DFT-r2SCAN predicts that Si2BP in Pna21 has a theoretical band gap of 0.71 eV. DFT-HSE06 predicts that Li4Ti11O24 in P1 has a theoretical band gap of 4.27 eV. DD-r²SCANH with spin-orbit coupling gives Ga2SiS in I-42d a theoretical band gap of 2.16 eV. DFT-HSE06 predicts that CuRh2O4 in I41/amd has a theoretical band gap of 1.48 eV. DFT-r2SCAN gives K2Na5 in R-3m a theoretical band gap of 0.00 eV. DFT-HSE06 predicts that Sr7MgTi12O32 in Cm has a theoretical band gap of 4.15 eV. r²SCAN+rVV10 predicts that Ruddlesden–Popper Ba3Sn2O7 has a theoretical band gap of 2.70 eV. DFT-HSE06 gives Ca2SiO4 (dicalcium silicate) in Fd-3m a theoretical band gap of 4.02 eV.